Simulation summary

Within rev-vdW-DF2, Ge2SSe in Pmn21 is found to have a Voigt–Reuss–Hill shear modulus of 20.26 GPa, a Young's modulus (Voigt–Reuss–Hill average) of 49.32 GPa and a polycrystalline Poisson's ratio ν (Hill average) of 0.217. Within r²SCAN, TaW2C3 in Pm is found to have a calculated E_gap of 0.00 eV.